According to r²SCAN, the (0 0 1) surface plane of La2ZnGa10 (space group I4/mmm, #139) (top layer half a plane of La, then Ga) has a mean surface energy γ of 0.98 J/m^2 and an isotropic part of the mean tensile surface stress of 2.0 N/m. At the r²SCAN+rVV10 level, the (0001) surface plane of Bi4SiTe7 (space group P-3m1, #164) (top layer Te, then Bi and Te) shows a mean surface energy γ of 0.16 J/m^2, an energy per unit area to cleave the crystal of 19.7 meV/Å^2 and an isotropic part of the mean tensile surface stress of 0.2 N/m. According to r²SCAN, the (0001) surface of MoAl5 (space group P321) (ending in MoAl2 over 3 Al and Al and, on the other side, ending in 3 Al over MoAl2, 3 Al, MoAl2, 3 Al, MoAl2, 3 Al, MoAl2, 3 Al, MoAl2, 3 Al and Al) has a mean surface energy γ of 1.60 J/m^2 and an isotropic part of the mean tensile surface stress of 3.4 N/m. According to r²SCAN, the (101) surface of SrMnRuAs2 (space group I-4m2) (ending in Mn over As and, on the other side, ending in Sr over Ru) has a mean surface energy γ of 1.08 J/m^2 and an isotropic part of the mean tensile surface stress of 0.5 N/m. According to r²SCAN, the (11-20) surface of Fe6Ga2B (space group P-62m) (ending in Fe over 2 Fe and, on the other side, ending in Fe over 2 Fe and Ga2B) has a mean surface energy γ of 2.04 J/m^2 and an isotropic part of the mean tensile surface stress of 2.7 N/m. At the r²SCAN level, the (10-11) surface plane of Sr3MgPtO6 (space group R-3c, #167) (top layer Sr, then O and, on the other side, top layer O, then SrMg) shows a mean surface energy γ of 1.38 J/m^2, an ESS − EV (filled surface states) of 0.49 eV, a depth of empty surface states below the conduction band minimum of 1.69 eV and an isotropic part of the mean tensile surface stress of 0.7 N/m. According to r²SCAN, the (10-11) surface of EuCdSn (space group P63mc) (ending in half a plane of Eu over Cd) has a mean surface energy γ of 0.88 J/m^2 and an isotropic part of the mean tensile surface stress of 0.7 N/m. At the r²SCAN level, the (001) surface of ZrFe2Si2 (space group I4/mmm) (ending in Zr over Si and, on the other side, ending in Si over 2 Fe) shows a mean surface energy γ of 2.33 J/m^2 and an isotropic part of the mean tensile surface stress of -0.6 N/m. According to r²SCAN, the (1 1 0) surface plane of EuCu4Al8 (space group I4/mmm, #139) (top layer 2 Al, then 2 Al and 2 Cu and, on the other side, top layer EuCu2, then 2 Al) has a mean surface energy γ of 1.36 J/m^2 and an isotropic part of the mean tensile surface stress of 1.5 N/m. According to r²SCAN+rVV10, the (100) surface of Mg3HgTe4 (space group P-43m) (ending in half a plane of MgHg over 2 Te) has a mean surface energy γ of 0.54 J/m^2, an ESS − EV (filled surface states) of 0.47 eV and an isotropic part of the mean tensile surface stress of 0.0 N/m. According to r²SCAN, the (0 1 1) surface plane of Y4RhPt3 (space group Pmm2, #25) (top layer Pt, then Y, Y, Pt and Rh and, on the other side, top layer Pt, then Y, Y and Rh) has a mean surface energy γ of 1.52 J/m^2 and an isotropic part of the mean tensile surface stress of 0.6 N/m. According to r²SCAN, the (0 0 1) surface plane of La4IrPtAu2 (space group P2/m, #10) (top layer 2 La, then IrPt and, on the other side, top layer 2 Au, then 2 La) has a mean surface energy γ of 0.86 J/m^2 and an isotropic part of the mean tensile surface stress of 0.3 N/m. According to r²SCAN, the (0 0 1) surface plane of Sr2PdAuIn4 (space group Amm2, #38) (top layer half a plane of Sr, then Sr, 2 In and Pd and, on the other side, top layer half a plane of Sr, then 2 In and Au) has a mean surface energy γ of 0.74 J/m^2 and an isotropic part of the mean tensile surface stress of 0.3 N/m. At the r²SCAN level, the (1 0 0) surface plane of TbRhIn5 (space group P4/mmm, #123) (top layer 3 In, then TbRhIn2 and, on the other side, top layer TbRhIn2, then 3 In) shows a mean surface energy γ of 0.97 J/m^2 and an isotropic part of the mean tensile surface stress of 1.7 N/m. According to r²SCAN, the (0 1 0) surface plane of LuNiGa4 (space group Cmcm, #63) (top layer 2 Ga, then Ga and, on the other side, top layer Ga, then Lu) has a mean surface energy γ of 1.30 J/m^2 and an isotropic part of the mean tensile surface stress of 1.4 N/m. According to r²SCAN, the (101) surface of Mg4RhCu (space group I422) (ending in Mg over Cu and, on the other side, ending in Mg over Rh) has a mean surface energy γ of 1.18 J/m^2 and an isotropic part of the mean tensile surface stress of 0.4 N/m. According to r²SCAN, the (0 0 1) surface plane of Sc2Mn3Ru (space group C2/m, #12) (top layer 3 Mn, then Sc and, on the other side, top layer Sc, then Ru) has a mean surface energy γ of 1.91 J/m^2 and an isotropic part of the mean tensile surface stress of 0.7 N/m. At the r²SCAN+U level, the (110) surface of Sr2AlMoO6 (space group I4/mmm) (ending in Sr2O2 over AlMoO4 and, on the other side, ending in AlMoO4 over Sr2O2) shows a mean surface energy γ of 1.31 J/m^2 and an isotropic part of the mean tensile surface stress of 2.4 N/m. According to r²SCAN, the (0 0 1) surface plane of Ba15SrCa4 (space group P4/mmm, #123) (top layer BaCa, then 2 Ba and, on the other side, top layer 2 Ba, then BaCa, 2 Ba and BaSr) has a mean surface energy γ of 0.33 J/m^2 and an isotropic part of the mean tensile surface stress of 0.5 N/m. According to r²SCAN+rVV10, the (11-2) surface of C10H8Br4CdN2 (space group P21/c) (ending in HBr (out of HBr2) over N and, on the other side, ending in Br (out of HBr2) over Cd, HBr2 and N) has a mean surface energy γ of 0.20 J/m^2 and an isotropic part of the mean tensile surface stress of 0.1 N/m. According to r²SCAN+rVV10, the (0 0 1) surface plane of Ga2TeS2 (space group I4_1md, #109) (top layer half a plane of Ga, then Te and, on the other side, top layer half a plane of Ga, then 2 S) has a mean surface energy γ of 0.90 J/m^2 and an isotropic part of the mean tensile surface stress of -0.2 N/m. At the r²SCAN level, the (10-11) surface of Sr7Hf(BO3)6 (space group R-3) (ending in Sr over O and, on the other side, ending in O over B) shows a mean surface energy γ of 0.96 J/m^2, an ESS − EV (filled surface states) of 0.64 eV and an isotropic part of the mean tensile surface stress of 0.3 N/m. At the r²SCAN level, the (20-21) surface plane of silver aluminate (space group P6_3/mmc, #194) (top layer O (out of AgO), then Ag (out of AgO), O, Al and AgO and, on the other side, top layer O, then O (out of AgO), Al, Ag (out of AgO) and O) shows a mean surface energy γ of 1.26 J/m^2 and an isotropic part of the mean tensile surface stress of 1.8 N/m. According to r²SCAN+rVV10, the (1 1 0) surface plane of Cu2BeGeTe4 (space group I-4, #82) (top layer CuGeTe2, then CuBeTe2 and, on the other side, top layer CuBeTe2, then CuGeTe2) has a mean surface energy γ of 0.60 J/m^2 and an isotropic part of the mean tensile surface stress of 0.5 N/m. At the r²SCAN level, the (0001) surface of La2Au4SnBi (space group P-3m1) (ending in Bi over Au and, on the other side, ending in Au over La) shows a mean surface energy γ of 0.89 J/m^2 and an isotropic part of the mean tensile surface stress of 1.4 N/m. At the r²SCAN+U level, the (20-1) surface of Ca2CrVO7 (space group Cm) (ending in O over 2 O and, on the other side, ending in 2 O over O) shows a mean surface energy γ of 0.56 J/m^2, an ESS − EV (filled surface states) of 0.29 eV and an isotropic part of the mean tensile surface stress of 0.5 N/m. According to r²SCAN, the (3 3 1) surface plane of Li2AgSb (space group F-43m, #216) (top layer half a plane of Li, then Li and Sb and, on the other side, top layer half a plane of Li, then Ag) has a mean surface energy γ of 0.53 J/m^2, a depth of empty surface states below the conduction band minimum of 0.21 eV and an isotropic part of the mean tensile surface stress of 0.3 N/m. According to r²SCAN, the (100) surface of La2RuIr3P4 (space group P-4m2) (ending in LaRuIrP2 over LaIr2P2 and, on the other side, ending in LaIr2P2 over LaRuIrP2) has a mean surface energy γ of 1.28 J/m^2 and an isotropic part of the mean tensile surface stress of 2.7 N/m. At the r²SCAN+rVV10 level, the (01-18) surface plane of HgCdTe2 (space group R3m, #160) (top layer HgCdTe2, then HgCdTe2) shows a mean surface energy γ of 0.31 J/m^2 and an isotropic part of the mean tensile surface stress of 0.4 N/m. At the r²SCAN level, the (0 0 1) surface plane of Hf3ZnN (space group Cmcm, #63) (top layer Hf, then N and, on the other side, top layer HfZn, then Hf) shows a mean surface energy γ of 2.15 J/m^2 and an isotropic part of the mean tensile surface stress of 3.0 N/m. According to r²SCAN, the (11-20) surface plane of Ba5Mg18Si13 (space group P-62m, #189) (top layer Mg, then 2 Si and 2 Mg and, on the other side, top layer Ba, then 2 Mg, 2 Si, 2 Si and 2 Mg) has a mean surface energy γ of 0.84 J/m^2 and an isotropic part of the mean tensile surface stress of 0.5 N/m. At the r²SCAN level, the (111) surface of Fe2NiGa (space group F-43m) (ending in half a plane of Fe over Ga and, on the other side, ending in half a plane of Fe over Fe and Ni) shows a mean surface energy γ of 2.17 J/m^2 and an isotropic part of the mean tensile surface stress of 1.9 N/m.